First-principles data

amorphous InGaZnO_x (In/Ga/Zn molar ratio 1/3/2), Ga atom (bonded to 4 O at 1.83 to 1.87 Å) (the higher in coupling of 2 such), quenched structure 5, no defects by HSE06 on r2SCAN geometries (remark: such values missed their lab check; a learned potential made the glass) => gallium-71 quadrupolar coupling C_Q 16.7 MHz
isolated GaN(10-10) slab of 2 cation planes built from the P6_3mc wurtzite phase, clean surface by r2SCAN+rVV10 (remark: not checked against measurements; the film left that phase as it relaxed, and what it became depends on the search; the k-mesh can miss a band edge) => VBM depth below the mean vacuum level of the two faces 5.96 eV, electron affinity χ (two-surface average) 3.43 eV, calculated energy band gap (counting any surface states) 2.5 eV
the gas-phase reaction PH2Br → PH + HBr by transition-state theory on r2SCAN-D4//ωB97M-V (remark: not checked against measurements; the products need a change of spin) => common logarithm of the unimolecular rate coefficient in the high-pressure limit (s⁻¹), 200 °C -17.8, common logarithm of the unimolecular rate coefficient in the high-pressure limit (s⁻¹), 300 °C -12.2, common logarithm of the unimolecular rate coefficient in the high-pressure limit (s⁻¹), 400 °C -8.2
elementary step CH$_{3}$CH$_{2}$CH$_{2}$CH* → CH$_{3}$CH$_{2}$CH$_{2}$C* + H* on the Al-terminated (110) surface of γ-TiAl by harmonic transition-state theory on rev-vdW-DF2 (remark: this method missed its lab check on barriers) => lg(k$_{fwd}$/s⁻¹) at 200 °C 10.1, lg(k$_{fwd}$/s⁻¹) at 300 °C 10.6, lg(k$_{fwd}$/s⁻¹) at 400 °C 11.1, log10 of the backward rate constant in site⁻¹ s⁻¹ at 300 °C and unit coverages 5.9
gas-phase dissociation SnMe2Br2 → SnMeBr2 + CH3 by ωB97M-V//ωB97X-D3(BJ) (remark: not checked against measurements) => bond dissociation energy at 0 K 2.87 eV
the gas-phase protolysis Al(CH3CH(CH3)O)(CH3)2 + HCOOH → Al(HCOO)(CH3)2 + CH3CH(CH3)OH by ωB97M-V//ωB97X-D3(BJ) => molar reaction enthalpy Δ$_{r}$H at T = 298 K -66.9 kJ/mol, Δ$_{r}$G(100 °C, 1 bar) -59.8 kJ/mol, Δ$_{r}$G(200 °C, 1 bar) -59.1 kJ/mol, Δ$_{r}$G(300 °C, 1 bar) -58.7 kJ/mol, Δ$_{r}$G(400 °C, 1 bar) -58.4 kJ/mol
the gas-phase dissociative ionization e⁻ + Ru(CO)5 → Ru(CO)4 + CO⁺ + 2 e⁻ by B2GP-PLYP-D3(BJ)//ωB97X-D3(BJ) (remark: not checked against measurements) => 0 K thermochemical limit for the reaction 15.45 eV
Al(CH3)3 adsorbed on Al-terminated θ-CuAl2(001) precovered with 2.2 dmap per nm², 1.83 nm² cell, dmap: 1-dimethylamino-2-propoxide by RPBE//rev-vdW-DF2 (remark: the same calculation in rev-vdW-DF2 missed its lab check on clean surfaces; the surface itself rearranges) => adsorbate binding energy (negative = attractive) -0.21 eV